Simulation summary

Calculations on the silyl-transfer reaction MoO2Br2 + SiHCl3 → MoO2(SiCl3)Br + HBr in the gas phase with ωB97X-D3(BJ) (remark: a species has a lower, rearranged form) yield a ΔSr(T = 298 K, P = 1 bar) of -8.7 J/(mol K) and a change in zero-point energy on reaction of -8.1 kJ/mol.
Calculations on the gas-phase ligand-exchange reaction Nb(CH3)3Cl2 + AlH3 → NbH(CH3)3Cl + AlH2Cl with ωB97X-D3(BJ) yield a ΔSr(T = 298 K, P = 1 bar) of 20.7 J/(mol K) and a change in zero-point energy on reaction of 4.7 kJ/mol.
With ωB97X-D3(BJ), we obtain for the abstraction reaction SiH2Cl2 + H → SiHCl2 + H2 in the gas phase a ΔSr(T = 298 K, P = 1 bar) of 25.7 J/(mol K) and a change in zero-point energy on reaction of 1.4 kJ/mol.
Calculations on the formation of SiH3CH2 and H2O from SiH3CH3 and OH via gas-phase abstraction with ωB97X-D3(BJ) yield a ΔSr(T = 298 K, P = 1 bar) of 19.9 J/(mol K) and a change in zero-point energy on reaction of -3.4 kJ/mol.
With ωB97X-D3(BJ), we obtain for the gas-phase reaction Ru(C2H5)Cp(CO)2 + C6H5OH → Ru(OC6H5)(C2H5)(CO)2 + CpH (second reactant: a molecular model of a phenolic hydroxyl; surface modeled: an oxidised carbon mask, or a resist) (remark: the new group bends back onto the metal, which a surface may not allow) a ΔSr(T = 298 K, P = 1 bar) of -3.7 J/(mol K) and a change in zero-point energy on reaction of -5.7 kJ/mol.
With ωB97X-D3(BJ) (ωB97X-V for some structures), we obtain for the gas-phase oxidative addition Ru(cymene) + H2 → RuH2(cymene) (cymene: p-cymene) a ΔSr(T = 298 K, P = 1 bar) of -132.3 J/(mol K) and a change in zero-point energy on reaction of 19.5 kJ/mol.
Calculations on the formation of Al(CH3)2 and SiCl4 from Al(CH3)2Cl and SiCl3 via gas-phase abstraction with ωB97X-D3(BJ) yield a ΔSr(T = 298 K, P = 1 bar) of -26.7 J/(mol K) and a change in zero-point energy on reaction of -1.0 kJ/mol.
Calculations on the gas-phase reaction CH3CH2OH + SiF(OSiH3)3 → HF + Si(OSiH3)3(OCH2CH3) (second reactant: a molecular model of a fluoride; surface modeled: silica) with ωB97X-D3(BJ) yield a ΔSr(T = 298 K, P = 1 bar) of -27.3 J/(mol K) and a change in zero-point energy on reaction of -5.7 kJ/mol.
Calculations on the gas-phase ligand exchange Sc(MeCp)3 + AlH3 → ScH(MeCp)2 + AlH2(MeCp) with ωB97X-D3(BJ) yield a ΔSr(T = 298 K, P = 1 bar) of 61.9 J/(mol K) and a change in zero-point energy on reaction of -0.4 kJ/mol.
Calculations on the gas-phase ligand exchange Ir(EtCp)(chd) + Al(CH3)3 → Ir(CH3)(chd) + Al(EtCp)(CH3)2 (chd: 1,3-cyclohexadiene) with ωB97X-D3(BJ) yield a ΔSr(T = 298 K, P = 1 bar) of 21.5 J/(mol K) and a change in zero-point energy on reaction of -1.2 kJ/mol.
Calculations on the gas-phase conversion of Mo(N(CH3)2)4 to Mo(N(CH3)2)3(SiH3) by SiH4 with elimination of HN(CH3)2 with ωB97X-D3(BJ) (remark: a ground state's spin is unsure) yield a ΔSr(T = 298 K, P = 1 bar) of 66.7 J/(mol K) and a change in zero-point energy on reaction of 8.0 kJ/mol.
Calculations on the gas-phase ligand exchange Pt(MeCp)(CH3)3 + AlH3 → PtH(CH3)3 + AlH2(MeCp) with ωB97X-D3(BJ) (remark: a species has a lower, rearranged form) yield a ΔSr(T = 298 K, P = 1 bar) of 48.1 J/(mol K) and a change in zero-point energy on reaction of 1.5 kJ/mol.
With ωB97X-D3(BJ), we obtain for the gas-phase reaction Si(CH3)3(N(CH3)2) + Si(NH2)(OSiH3)3 → Si(CH3)3(NH2) + Si(OSiH3)3(N(CH3)2) (second reactant: a molecular model of an amino group on oxide; surface modeled: silicon oxynitride) a ΔSr(T = 298 K, P = 1 bar) of -1.1 J/(mol K) and a change in zero-point energy on reaction of 0.0 kJ/mol.
Calculations on the oxidative addition reaction RhCl(PF3) + CH3CH2I → Rh(C2H5)ClI(PF3) in the gas phase with ωB97X-D3(BJ) yield a ΔSr(T = 298 K, P = 1 bar) of -187.5 J/(mol K) and a change in zero-point energy on reaction of 4.1 kJ/mol.
With ωB97X-D3(BJ), we obtain for the gas-phase ligand exchange HfF4 + SiH2Cl2 → HfClF3 + SiH2ClF a ΔSr(T = 298 K, P = 1 bar) of 16.3 J/(mol K) and a change in zero-point energy on reaction of 1.1 kJ/mol.
Calculations on the gas-phase reaction NH3 + cyclo[OSiH2OSiH2OSiH2] → NH2SiH2OSiH2OSiH2OH (second reactant: a molecular model of a siloxane ring of three Si; surface modeled: silica) with ωB97X-D3(BJ) yield a ΔSr(T = 298 K, P = 1 bar) of -112.0 J/(mol K) and a change in zero-point energy on reaction of 5.5 kJ/mol.
Calculations on the gas-phase reaction CH3CH2OH + Si(O)(OSiH3)3 → CH3CHOH + Si(OH)(OSiH3)3 (second reactant: a molecular model of a non-bridging oxygen, which is an Si-O radical; surface modeled: silica) with ωB97X-D3(BJ) yield a ΔSr(T = 298 K, P = 1 bar) of 3.1 J/(mol K) and a change in zero-point energy on reaction of -5.9 kJ/mol.
With ωB97X-D3(BJ), we obtain for the gas-phase oxidative addition Rh(EtCp) + Si2H6 → Rh(EtCp)(SiH3)2 (remark: a species has a lower, rearranged form) a ΔSr(T = 298 K, P = 1 bar) of -189.9 J/(mol K) and a change in zero-point energy on reaction of 9.4 kJ/mol.
With ωB97X-D3(BJ), we obtain for the gas-phase silylation Ru(MeCp)2 + SiH4 → Ru(MeCp)(SiH3) + MeCpH (MeCpH: 1-methylcyclopentadiene) a ΔSr(T = 298 K, P = 1 bar) of 70.9 J/(mol K) and a change in zero-point energy on reaction of -1.5 kJ/mol.
With ωB97X-D3(BJ), we obtain for the formation of SiBr3 and CH3Br from SiBr4 and CH3 via gas-phase abstraction a ΔSr(T = 298 K, P = 1 bar) of 28.9 J/(mol K) and a change in zero-point energy on reaction of 16.4 kJ/mol.
Calculations on the gas-phase ligand-exchange reaction WOCl4 + BH3 → WH(O)Cl3 + BH2Cl with ωB97X-D3(BJ) yield a ΔSr(T = 298 K, P = 1 bar) of 32.4 J/(mol K) and a change in zero-point energy on reaction of 4.3 kJ/mol.
With ωB97X-D3(BJ), we obtain for the gas-phase abstraction Ru(CH2CHCHCH2)(PhEt) + H → Ru(cyclo[C(CHCH3)CHCHCHCHCH])(CH2CHCHCH2) + H2 (PhEt: ethylbenzene) a ΔSr(T = 298 K, P = 1 bar) of 22.2 J/(mol K) and a change in zero-point energy on reaction of -10.6 kJ/mol.
With ωB97X-D3(BJ), we obtain for the gas-phase oxidative addition Ir(acac)(cod) + H2 → IrH2(acac)(cod) (acac: acetylacetonate, cod: 1,5-cyclooctadiene) a ΔSr(T = 298 K, P = 1 bar) of -114.7 J/(mol K) and a change in zero-point energy on reaction of 22.8 kJ/mol.
With ωB97X-D3(BJ), we obtain for the gas-phase protolysis AlCl3 + HCOOH → Al(HCOO)Cl2 + HCl a ΔSr(T = 298 K, P = 1 bar) of -27.5 J/(mol K) and a change in zero-point energy on reaction of -9.4 kJ/mol.
Calculations on the gas-phase protolysis Al(CH3CH(CH3)O)(CH3)2 + HI → Al(CH3)2I + CH3CH(CH3)OH with ωB97X-D3(BJ) yield a ΔSr(T = 298 K, P = 1 bar) of 18.8 J/(mol K) and a change in zero-point energy on reaction of 13.3 kJ/mol.
With ωB97X-D3(BJ), we obtain for the gas-phase ligand exchange Rh(CH2CHCH2)(CO)2 + Al(CH3)3 → Rh(CH3)(CO)2 + Al(CH2CHCH2)(CH3)2 a ΔSr(T = 298 K, P = 1 bar) of 24.5 J/(mol K) and a change in zero-point energy on reaction of -1.1 kJ/mol.
Calculations on the gas-phase abstraction WH2Cp2 + CH3 → WHCp2 + CH4 with ωB97X-D3(BJ) yield a ΔSr(T = 298 K, P = 1 bar) of 1.2 J/(mol K) and a change in zero-point energy on reaction of 13.8 kJ/mol.
With ωB97X-D3(BJ), we obtain for the gas-phase abstraction Cu(acac)2 + CH3 → Cu(CH3C(O)CHC(CH2)O)(acac) + CH4 (acac: acetylacetonate) a ΔSr(T = 298 K, P = 1 bar) of 2.5 J/(mol K) and a change in zero-point energy on reaction of 5.0 kJ/mol.
Calculations on the silyl-transfer reaction Al(CH3)2Cl + SiH4 → Al(SiH3)(CH3)Cl + CH4 in the gas phase with ωB97X-D3(BJ) yield a ΔSr(T = 298 K, P = 1 bar) of 6.0 J/(mol K) and a change in zero-point energy on reaction of 6.6 kJ/mol.
Calculations on the gas-phase conversion of Nb(N(CH3)2)5 to Nb(N(CH3)2)4(SiH3) by SiH4 with elimination of HN(CH3)2 with ωB97X-D3(BJ) yield a ΔSr(T = 298 K, P = 1 bar) of 50.8 J/(mol K) and a change in zero-point energy on reaction of 10.1 kJ/mol.
With ωB97X-D3(BJ), we obtain for the oxidative addition reaction IrCl3 + H2 → IrH2Cl3 in the gas phase (remark: a species has a lower, rearranged form) a ΔSr(T = 298 K, P = 1 bar) of -116.7 J/(mol K) and a change in zero-point energy on reaction of 17.3 kJ/mol.
Calculations on the gas-phase ligand-exchange reaction MoF5 + Al(CH3)2Cl → MoClF4 + Al(CH3)2F with ωB97X-D3(BJ) yield a ΔSr(T = 298 K, P = 1 bar) of -4.3 J/(mol K) and a change in zero-point energy on reaction of 1.0 kJ/mol.